DFT results

orthorhombic LiSr3Sn (Cmcm)
functional: r2SCAN+rVV10
ΔHf: -0.40 eV/atom